Computed values

| Formula | Symmetry | Theory | Largest spin moment on one atom [μB] |
|---|---|---|---|
| Zn₅CuSiO₈ | Immm, orthorhombic | r²SCAN+D3(BJ) | 0.629 |